Simulation summary

Q: What does LC-ωPBE give for a Ge3≡Ge• dangling bond near the GeO2/Ge(001) interface (1.5 Å into the Ge from interface 2, total charge 0, reaction: Ge• + HF → Ge-F + H) (remark: one path at one site in one model; not checked against measurements)?
A: The total-energy change from separated reactants to separated products is 1.10 eV.